First-principles data

1. Ca4 O5 Zn1 (C2/m): DFT-r2SCAN theoretical density 3.94 g/cm3, ΔE vs. competing phases 62 meV per atom, energy of cohesion 5.23 eV atom⁻¹